First-principles data

| compound | functional | remark | electronic reaction energy [eV] | reaction free energy with each gas at 1 bar (200 °C) [eV] | reaction free energy with each gas at 1 bar (300 °C) [eV] | reaction free energy with each gas at 1 bar (400 °C) [eV] |
|---|---|---|---|---|---|---|
| the reaction Ru(CO)5(g) + 5/2 O2(g) → Ru(s) + 5 CO2(g) | RPBE//rev-vdW-DF2 | this method missed its lab check, putting depositions too far uphill | -12.13 | -12.48 | -12.57 | -12.67 |
| Rh deposition via Rh(CH2CHCH2)3(g) + 27/8 (CH3)3CNH2(g) → Rh(s) + 21/4 CH3CH2CH3(g) + 27/8 CH2CNH(g) | optB88-vdW//rev-vdW-DF2 | this method missed its lab check, putting depositions too far uphill | 2.15 | -1.92 | -2.68 | -3.43 |
| reaction 1/3 [MoF5]3(g) + 5 HCOOH(g) → Mo(s) + 5 CO2(g) + 5/2 H2(g) + 5 HF(g) | optB88-vdW//rev-vdW-DF2 | this method missed its lab check, putting depositions too far uphill | 1.67 | -3.21 | -4.08 | -4.96 |